DFT results

Q: What does DFT-r2SCAN give for a Ga atom (bonded to 4 O; 3.67 Å from the defect) at an O vacancy holding one H (charge -1; as H on metal; the missing O was bonded to 3 Ga; nearest metals Ga at 1.5 Å, Ga at 1.8 Å, Ga at 2.2 Å, Ga at 3.3 Å and Ga at 3.4 Å) in amorphous-phase Ga2O3 (remark: not checked against measurements; a learned potential made the glass; metals trap two of the electrons; without the cell's charged background, about 0.2 eV higher per unit of positive charge; with the core hole its sign may differ)?
A: The initial-state Ga 1s binding-energy shift (relative to its element's mean in the defect-free film) is 0.27 eV and the initial-state Ga 1s binding-energy shift (relative to the same atom without the defect) is -0.12 eV.

Task: estimate the DFT-r2SCAN result for a Ga atom (bonded to 4 O; 3.66 Å from the defect) (the lower in shift of 2 such) at an O vacancy with one H 4.3 Å away (charge +1; as H on metal; the missing O was bonded to 3 Ga and 1 Zn; the metals nearest to the vacant site are Ga at 2.1 Å, Zn at 2.2 Å, Ga at 2.4 Å, Ga at 2.5 Å and Ga at 3.1 Å) in InGaZnO4 (amorphous, low density, 5.53 g/cm³) (remark: not checked against measurements; a learned potential made the glass; the structure isn't a minimum in HSE06; without the cell's charged background, about 0.2 eV higher per unit of positive charge; with the core hole its sign may differ).
Answer: initial-state Ga 1s binding-energy shift (relative to its element's mean in the defect-free film) -0.14 eV and initial-state Ga 1s binding-energy shift (relative to the same atom without the defect) 0.02 eV

Task: estimate the DFT-r2SCAN result for a Ga atom (bonded to 4 O; 3.72 Å from the defect) at an O vacancy (charge 0; the missing O was bonded to 3 Ga; nearest metals Ga at 1.5 Å, Ga at 1.6 Å, Ga at 2.3 Å, Ga at 3.4 Å and Ga at 3.4 Å) in amorphous Ga-Zn oxide (Ga:Zn = 5:1) (remark: not checked against measurements; a learned potential made the glass; with the core hole its sign may differ).
Answer: initial-state Ga 1s binding-energy shift (relative to its element's mean in the defect-free film) -0.10 eV and initial-state Ga 1s binding-energy shift (relative to the same atom without the defect) 0.19 eV

Q: What does DFT-r2SCAN give for a Ga atom (bonded to 4 O; to 5 O without the defect; 3.84 Å from the defect) at interstitial H (charge -1; as a hydroxyl; nearest metals Zn at 2.4 Å, Ga at 2.5 Å, In at 2.6 Å, Zn at 2.7 Å and Zn at 2.7 Å) in a-InGaZnO (In:Ga:Zn = 1:4:1) (remark: not checked against measurements; a learned potential made the glass; it may ionize in a larger cell; metals trap two of the electrons, and in HSE06 such forms are almost never as stable as charge +1; without the cell's charged background, about 0.2 eV higher per unit of positive charge; with the core hole its sign may differ)?
A: The initial-state Ga 1s binding-energy shift (relative to its element's mean in the defect-free film) is 0.51 eV and the initial-state Ga 1s binding-energy shift (relative to the same atom without the defect) is 0.57 eV.

Task: estimate the DFT-r2SCAN result for a Ga atom (bonded to 4 O; 3.14 Å from the defect) at an O vacancy (charge +2; the missing O was bonded to 4 Ga; nearest metals Ga at 2.2 Å, Ga at 2.3 Å, Ga at 3.1 Å, Ga at 3.1 Å and Ga at 3.1 Å) in In-Ga-O in the amorphous phase (In:Ga at. ratio 1:5) (remark: not checked against measurements; a learned potential made the glass; includes a lasting rearrangement of the glass; without the cell's charged background, about 0.2 eV higher per unit of positive charge; with the core hole its sign may differ).
Answer: initial-state Ga 1s binding-energy shift (relative to its element's mean in the defect-free film) -0.04 eV and initial-state Ga 1s binding-energy shift (relative to the same atom without the defect) -0.47 eV

Task: estimate the DFT-r2SCAN result for a Ga atom (bonded to 4 O; 3.67 Å from the defect) at interstitial H (charge +1; as a hydroxyl; nearest metals Zn at 2.4 Å, Ga at 2.5 Å, Ga at 2.8 Å, Ga at 2.8 Å and Ga at 2.9 Å) in amorphous Ga-Zn oxide (Ga:Zn = 2:1) (remark: not checked against measurements; a learned potential made the glass; includes a lasting rearrangement of the glass; without the cell's charged background, about 0.2 eV higher per unit of positive charge; with the core hole its sign may differ).
Answer: initial-state Ga 1s binding-energy shift (relative to its element's mean in the defect-free film) 0.12 eV and initial-state Ga 1s binding-energy shift (relative to the same atom without the defect) 0.24 eV

Task: estimate the DFT-r2SCAN result for a Ga atom (bonded to 4 O; 3.28 Å from the defect) at an O vacancy holding one H (charge -1; as H on metal; the missing O was bonded to 1 Ga and 3 Zn; nearest metals Zn at 1.5 Å, Ga at 1.7 Å, Zn at 2.0 Å, Zn at 2.3 Å and Ga at 3.5 Å) in a-InGaZnO (In:Ga:Zn = 1:3:6) (remark: not checked against measurements; a learned potential made the glass; metals trap two of the electrons, and in HSE06 such forms are almost never as stable as charge +1; without the cell's charged background, about 0.2 eV higher per unit of positive charge; with the core hole its sign may differ).
Answer: initial-state Ga 1s binding-energy shift (relative to its element's mean in the defect-free film) -0.24 eV and initial-state Ga 1s binding-energy shift (relative to the same atom without the defect) -0.04 eV

Task: estimate the DFT-r2SCAN result for a Ga atom (bonded to 4 O; 2.73 Å from the defect) at an O vacancy (charge +2; the missing O was bonded to 1 In, 1 Ga and 2 Zn; nearest metals Zn at 2.6 Å, In at 2.6 Å, Ga at 2.7 Å, Zn at 2.8 Å and Ga at 3.2 Å) in amorphous In-Ga-Zn oxide (In:Ga:Zn = 1:1:4) (remark: not checked against measurements; a learned potential made the glass; without the cell's charged background, about 0.2 eV higher per unit of positive charge; with the core hole its sign may differ).
Answer: initial-state Ga 1s binding-energy shift (relative to its element's mean in the defect-free film) 0.45 eV and initial-state Ga 1s binding-energy shift (relative to the same atom without the defect) 0.35 eV

Q: What does DFT-r2SCAN give for a Ga atom (bonded to 5 O; 3.13 Å from the defect) at interstitial H (charge +1; as a hydroxyl; nearest metals In at 2.4 Å, In at 2.4 Å, In at 3.0 Å, Ga at 3.1 Å and Ga at 3.1 Å) in In-Ga-O in the amorphous phase (In:Ga at. ratio 2:1) (remark: not checked against measurements; a learned potential made the glass; without the cell's charged background, about 0.2 eV higher per unit of positive charge; with the core hole its sign may differ)?
A: The initial-state Ga 1s binding-energy shift (relative to its element's mean in the defect-free film) is -0.25 eV and the initial-state Ga 1s binding-energy shift (relative to the same atom without the defect) is -0.17 eV.

Task: estimate the DFT-r2SCAN result for a Ga atom (bonded to 4 O; 2.55 Å from the defect) at an O vacancy (charge +2; the missing O was bonded to 2 Ga and 1 Zn; nearest metals Ga at 1.8 Å, Zn at 2.5 Å, Ga at 2.6 Å, Ga at 2.7 Å and Ga at 3.4 Å) in amorphous Ga-Zn oxide (Ga:Zn = 1:1) (remark: not checked against measurements; a learned potential made the glass; includes a lasting rearrangement of the glass; without the cell's charged background, about 0.2 eV higher per unit of positive charge; with the core hole its sign may differ).
Answer: initial-state Ga 1s binding-energy shift (relative to its element's mean in the defect-free film) 0.22 eV and initial-state Ga 1s binding-energy shift (relative to the same atom without the defect) 0.13 eV